Computed values

Formula, Functional, Critical Δμ for surface clearing [eV], Average surface stress f [N/m], Distance in chemical potential to a phase boundary [eV], Energy change on segregation [eV]
B solute in (001)-oriented Si (+1% strain) in contact with As at Δμ = −0.47 eV, VASP (PBE), -0.856, 1.73, 0.39, 0.0108